Computed values

r2SCAN+U, at the ground state's structure run on vaterite-type lutetium orthoborate (#15) finished: estimated energy separation from the Ce³⁺ 5d state to the conduction band minimum = 1.28 eV
the study of adsorption in the RPA (on RPBE's orbitals and structures) run on Cu2AuBe2 (I4/mmm), (001) surface, sites: 2 finished: RPA energy of atop CO relative to its most stable non-atop site = -0.24 eV
DD-RSH-CAM with spin-orbit coupling run on calcium indium oxide (CaIn2O4) (#227) finished: theoretical electronic band gap = 4.9 eV; vs expt.: CaIn2O4 (Pnma): band gap = 3.2 eV (powder, approximate, RuO2-loaded photocatalyst)
PBEsol run on InAlO3 (#12), (100) surface finished: ionisation energy = 6.7 eV
r2SCAN's bands with HSE06's correction to the gap (with spin-orbit coupling) run on BaSrC3 (#8), temperature: 300, carriers: electrons, doping: 19 finished: theoretical band gap in the presence of spin-orbit coupling = 1.00 eV
r2SCANh run on In11Ga12Ge2P23 (#6) finished: theoretical electronic band gap = 1.0 eV
HSE06+D3 run on NaMo2O4F5 (#5) finished: volume = 17 Å³/atom
r2SCAN+rVV10 run on MgTe (Fm-3m), no spin finished: theoretical direct band gap = 2.88 eV; vs expt.: MgTe (zincblende, F-43m): band gap = 3.4 eV (direct, low temperature)